BN (space group F-43m), Be on B's site next to O on N's site, charge 0
functional: r²SCAN
remark: such values missed their lab check
initial-state N 1s core-level binding-energy shift relative to the perfect crystal, averaged over 3 atoms 2.1 Å from the defect center: -1.07 eV
initial-state N 1s core-level binding-energy shift relative to the perfect crystal, averaged over 2 atoms 2.7 Å from the defect center: 0.20 eV
initial-state N 1s core-level binding-energy shift relative to the perfect crystal, averaged over 3 atoms 3.2 Å from the defect center: 0.26 eV

wurtzite GaN (space group P63mc), Be on Ga's site next to a vacancy of N, charge +2
functional: r²SCAN
remark: such values missed their lab check
initial-state N 1s core-level binding-energy shift relative to the perfect crystal, averaged over 3 atoms 2.2 Å from the defect center: 0.38 eV
initial-state N 1s core-level binding-energy shift relative to the perfect crystal, averaged over 3 atoms 3.4 Å from the defect center: 1.06 eV
initial-state N 1s core-level binding-energy shift relative to the perfect crystal, averaged over 2 atoms 4.2 Å from the defect center: 1.10 eV